Calculated properties

* Sc₂Se₂Te (Immm, No. 71): r2SCAN+rVV10 reciprocal of the direction-averaged inverse hole effective mass 0.254 mₑ
* PInO3 (Cmc21): r2SCAN meta-GGA (remark: doubtful) reciprocal of the direction-averaged inverse hole effective mass 2.227 mₑ
* AlAs₄B₂Ga (Pm, No. 6): r2SCAN meta-GGA reciprocal of the direction-averaged inverse hole effective mass 0.202 mₑ, maximum zone-centre vibrational frequency of the computational cell 642.1 1/cm
* AgK₅O₂S (P4/mmm, No. 123): r2SCAN meta-GGA (remark: doubtful) reciprocal of the direction-averaged inverse hole effective mass 2.396 mₑ
* Pb4S2SeTe (P4mm): v2-sregTM reciprocal of the direction-averaged inverse hole effective mass 0.423 mₑ
* Zn2SeTe (P3m1): DFT (PBEsol) reciprocal of the direction-averaged inverse hole effective mass 0.204 mₑ, GH 25.10 GPa, polycrystalline Young's modulus (Hill) 65.65 GPa, elastic constant C11 92.24 GPa, elastic constant C12 42.49 GPa
* MoS₄Sr (I4₁/a, No. 88): r2SCAN meta-GGA reciprocal of the direction-averaged inverse hole effective mass 1.342 mₑ
* AsBr₂Cd₂S₄Sb (Cm, No. 8): EV93 reciprocal of the direction-averaged inverse hole effective mass 1.172 mₑ
* Ba₂IP (P3̄m1, No. 164): TASK reciprocal of the direction-averaged inverse hole effective mass 2.201 mₑ
* ScTaO4 (I-4m2): SCAN reciprocal of the direction-averaged inverse hole effective mass 1.859 mₑ
* GeO₇Sc₂Ti (Cm, No. 8): HLE17 (remark: doubtful) reciprocal of the direction-averaged inverse hole effective mass 6.271 mₑ
* MgO₆Sn₂Zn (Imm2, No. 44): r2SCAN meta-GGA (remark: doubtful) reciprocal of the direction-averaged inverse hole effective mass 1.353 mₑ